DFT results

When a N substitutional on Sb in AlSb is calculated with DD-RSH-CAM (remark: spin-orbit coupling matters here, and is left out), the E(0/-) - E_VBM is 1.26 eV and the E_CBM - E(0/-) is 0.53 eV. We ran G0W0 from r2SCAN + r2SCAN+rVV10 relaxation energies on a Cu substitutional on In in ordered In0.75Al0.25As (space group P-43m) (alloy with ordered site occupancies) (remark: spin-orbit coupling matters here, and is left out; less sure for a partly filled d or f shell; not converged with the cell's size; not checked against measurements) and found that its E(-/2-) - E_VBM is 0.75 eV.